First-principles data

We ran DFT-LDA on Mg4Nb4FeRu3Ni4 (P-43m) and found that its computed bandgap energy is 0.00 eV.
We ran DFT-LDA on ZrTiSe3Te (Cm) (-3% biaxial strain in the (100) plane) and found that its computed bandgap energy is 0.00 eV.
When orthorhombic GdCN2F (Cmcm) (on the lattice of LaCN2F) is calculated with r2SCAN+SOC, the computed bandgap energy is 2.52 eV.
We ran hybrid DFT (HSE06) on monoclinic In4Al2Ca3 (C2/m) and found that its computed bandgap energy is 0.00 eV.
We ran DFT (PBEsol) on Ti2Zr2O (P4/mmm) (on the lattice of Hf2Zr2O) and found that its computed bandgap energy is 0.00 eV.
We ran DFT-LDA on rhombohedral GaInSc2O6 (R3) (+1.5% uniaxial strain along [11-20]) and found that its computed bandgap energy is 3.14 eV.
When tetragonal TlZn4Cu5 (P4/mmm) is calculated with BEEF-vdW, the computed bandgap energy is 0.00 eV.
We ran hybrid DFT (HSE06) on triclinic SnIn2MgAs4 (P1) and found that its computed bandgap energy is 0.64 eV.
We ran EV93 on 33R-SiC (R3m) (+2.4% biaxial strain in the (10-10) plane) and found that its computed bandgap energy is 1.89 eV. In experiments on unstrained SiC (33R, R3m), the band gap is 3.0 eV.
We ran DFT (r2SCAN) on monoclinic SrCF (C2/m) (-1.5% biaxial strain in the (001) plane) and found that its computed bandgap energy is 4.01 eV.
When orthorhombic CrCu2SiSe4 (Pmn21) (+1.2% biaxial strain in the (100) plane) is calculated with PBEsol+DMFT, the computed bandgap energy is 0.00 eV.
We ran DFT (r2SCAN) on monoclinic BiBaO3 (C2/m) (-1.5% uniaxial strain along [001]) and found that its computed bandgap energy is 0.24 eV.
When trigonal Sr3Ga3Ge2TaO14 (P321) (+1% biaxial strain in the (0001) plane) is calculated with DFT-LDA, the computed bandgap energy is 3.48 eV.
We ran rVV10 on monoclinic Ga2S3 (Cm) and found that its computed bandgap energy is 1.32 eV. Experimentally, Ga2S3 (Cc) has a band gap of 3.2 eV.
When trigonal Nb2C (P-3m1) (+2% biaxial strain in the (11-20) plane) is calculated with DFT (PBEsol), the computed bandgap energy is 0.00 eV. Measurements on unstrained NbC0.5 (alloy, orthorhombic) find a band gap of 0 eV (a metal, no gap).
When orthorhombic Re5Si (Cmmm) is calculated with hybrid DFT (HSE06), the computed bandgap energy is 0.00 eV.